{"formula": "Ce3EuErN5", "sg": "R-3m", "xc": "r2SCAN", "volume [Å³ per atom]": 15.9}
{"formula": "strontium zinc aluminum sulfide SrZnAl2S5", "sg": "#33", "xc": "r2SCAN", "volume [Å³ per atom]": 22.9}
{"formula": "Bi2NiO5", "sg": "I4/mmm", "xc": "r2SCAN+U+rVV10", "volume [Å³ per atom]": 11.9}
{"formula": "iron cobalt germanide FeCo4Ge", "sg": "#12", "xc": "r2SCAN", "volume [Å³ per atom]": 11.5}